At the r2SCAN+rVV10 level, monoclinic Co2Ni5Pd5 (C2/m) shows a density of states within about 0.4 eV of the Fermi level of 0.983 states/eV per atom, a spin polarisation near the Fermi level of -72.50 % and a largest spin moment on one atom of 2.151 μB.
According to r2SCAN+rVV10, YLu5Ru4Ni2 (I4/mmm) has a density of states within about 0.4 eV of the Fermi level of 0.483 states/eV per atom.
At the DFT-PBEsol level, rhombohedral As3Ga7N2Sb2 (R3m) (external pressure of 2 GPa) shows a density of states within about 0.4 eV of the Fermi level of 0.159 states/eV per atom.
At the DFT-PBEsol level, TaMoFe4 (P-3m1) (+1.2% biaxial strain in the (0001) plane) (remark: doubtful) shows a density of states within about 0.4 eV of the Fermi level of 1.292 states/eV per atom, a spin polarisation near the Fermi level of -1.60 %, a largest spin moment on one atom of 1.225 μB, an energy relative to the unstrained cell of 4.557 meV/atom and a mean in-plane stress, positive in tension of 4.780 GPa.
At the rev-vdW-DF2 level, TaSe2 (P-6m2) (+4.5% biaxial strain in the (0001) plane) shows a density of states within about 0.4 eV of the Fermi level of 0.731 states/eV per atom, an energy relative to the unstrained cell of 50.08 meV/atom and a mean in-plane stress, positive in tension of 7.763 GPa.
According to DFT (r2SCAN), tetragonal Ag2AuGa4Sr (I4/mmm) (+3.6% axial strain along [001] at fixed cross-section) has a density of states within about 0.4 eV of the Fermi level of 0.384 states/eV per atom and a uniaxial stress, positive in tension of 3.084 GPa.
According to DFT-PBEsol, Fe3AlGe2 (P6/mmm) (spins ferromagnetic) has a density of states within about 0.4 eV of the Fermi level of 0.654 states/eV per atom, a spin polarisation near the Fermi level of -54.38 % and a largest spin moment on one atom of 1.463 μB.
At the DFT (r2SCAN) level, HfZrV6Ge4 (Amm2) shows a density of states within about 0.4 eV of the Fermi level of 0.492 states/eV per atom.
According to DFT-PBEsol, trigonal In3O2Y9 (P-3m1) (under +5.4% shear between [11-20] and [1-100]) has a density of states within about 0.4 eV of the Fermi level of 0.772 states/eV per atom, an energy relative to the unstrained cell of 9.284 meV/atom and a shear stress of 2.366 GPa.
According to MS0, hexagonal Mn3Se4 (P63/m) (ferromagnetic (0001) sheets with alternating magnetization) has a density of states within about 0.4 eV of the Fermi level of 0.451 states/eV per atom and a largest spin moment on one atom of 4.035 μB.
At the BEEF-vdW level, As8Te3 (R-3m) (-1.5% biaxial strain in the (0001) plane) shows a density of states within about 0.4 eV of the Fermi level of 0.204 states/eV per atom.
According to DFT (r2SCAN), monoclinic CoFeNi10Pd4 (C2/m) (+1% axial strain along [010] at fixed cross-section) has a density of states within about 0.4 eV of the Fermi level of 0.994 states/eV per atom, a spin polarisation near the Fermi level of -66.79 %, a largest spin moment on one atom of 3.133 μB, an energy relative to the unstrained cell of 1.168 meV/atom and a uniaxial stress, positive in tension of 2.973 GPa.
According to DFT (LDA), orthorhombic AsMo (Cmcm) has a density of states within about 0.4 eV of the Fermi level of 0.701 states/eV per atom.
According to r2SCAN+SOC, hexagonal Ge3Sc5 (P63/mcm) (remark: doubtful: the average over energy may be far from the value at the Fermi level itself, and can even change the other way) has a density of states within about 0.4 eV of the Fermi level of 0.577 states/eV per atom.
At the GAM level, cubic Co4CuSe8 (F-43m) (-0.5% (111) biaxial strain) shows a density of states within about 0.4 eV of the Fermi level of 0.707 states/eV per atom, an energy relative to the unstrained cell of 0.233 meV/atom and a mean in-plane stress, positive in tension of -0.332 GPa.
According to DFT (r2SCAN), orthorhombic CoNiTa4 (Cmme) has a density of states within about 0.4 eV of the Fermi level of 0.855 states/eV per atom.
At the MS-PBEl level, SrMgNiPdSi2 (P2/m) shows a density of states within about 0.4 eV of the Fermi level of 0.414 states/eV per atom.
At the DFT-PBEsol level, triclinic SeTeZr2 (P-1) shows a density of states within about 0.4 eV of the Fermi level of 0.471 states/eV per atom and an energy relative to the Pmc21 order of -38.43 meV/atom.
At the DFT-PBEsol level, Ti3C2Si (P63/mmc) (at 1.5 GPa) shows a density of states within about 0.4 eV of the Fermi level of 0.301 states/eV per atom.
At the hybrid DFT (HSE06) level, Sc3Hf3MnTeSe (P-6) (spins alternating (10-10) planes) shows a density of states within about 0.4 eV of the Fermi level of 0.493 states/eV per atom and a largest spin moment on one atom of 2.674 μB.
According to DFT-PBEsol, monoclinic La8S3Sb2Sc2Se (C2/m) (cell parameters taken from La8Al2Sb2SeS3) has a density of states within about 0.4 eV of the Fermi level of 1.194 states/eV per atom.
At the HSE12 level, NbMoSe4 (Pmma) shows a density of states within about 0.4 eV of the Fermi level of 0.328 states/eV per atom.
According to BEEF-vdW, hexagonal Al3CNb5 (P63/mcm) has a density of states within about 0.4 eV of the Fermi level of 0.557 states/eV per atom.
According to DFT (LDA), orthorhombic AgAl6Ni3Pt2 (Amm2) has a density of states within about 0.4 eV of the Fermi level of 0.333 states/eV per atom.
According to DFT (r2SCAN), Ag2Sb2MnSe6 (C2) (C2 order with 44% unlike pairs) has a density of states within about 0.4 eV of the Fermi level of 0.380 states/eV per atom, a spin polarisation near the Fermi level of 37.44 %, a largest spin moment on one atom of 4.188 μB and an energy relative to the C2/m order of 6.046 meV/atom.
At the DFT (LDA) level, triclinic C20H20F6O4PS12 (P-1) shows a density of states within about 0.4 eV of the Fermi level of 0.067 states/eV per atom.
According to WC, Ti6CrAl5 (P2/m) has a density of states within about 0.4 eV of the Fermi level of 0.884 states/eV per atom.
At the PBEsol+SOC level, orthorhombic Ni4O9P2 (Pnma) shows a density of states within about 0.4 eV of the Fermi level of 0.474 states/eV per atom, a largest spin moment on one atom of 1.594 μB and a largest orbital moment on one atom, in size of 0.158 μB.
At the r2SCAN+D3(BJ) level, trigonal Sn4Te10V (P-3m1) (-3% axial strain along [11-20] at fixed cross-section) (remark: doubtful: it relaxed to a cell whose proportions differ from the given one's by over 8%) shows a density of states within about 0.4 eV of the Fermi level of 0.459 states/eV per atom, a spin polarisation near the Fermi level of 20.75 %, a largest spin moment on one atom of 1.964 μB, an energy relative to the unstrained cell of 3.266 meV/atom and a uniaxial stress, positive in tension of -1.990 GPa.
According to hybrid DFT (HSE06), trigonal Au5Cu4Ge2Sb (P3m1) has a density of states within about 0.4 eV of the Fermi level of 0.279 states/eV per atom.
At the DFT-PBEsol level, NbAg4 (C2/m) shows a density of states within about 0.4 eV of the Fermi level of 0.807 states/eV per atom, a shear modulus (Hill average) of 37.43 GPa, a Young's modulus (Hill average) of 103.3 GPa, a highest zone-centre vibration of the computed cell of 196.2 cm⁻¹, a Poisson's ratio (Hill average) of 0.379 and a longitudinal speed of sound in a polycrystal of 4.301 km/s.
According to optB88-vdW, orthorhombic Au7Cu2In2 (Immm) (cell parameters taken from Au7Ag2In2) has a density of states within about 0.4 eV of the Fermi level of 0.315 states/eV per atom.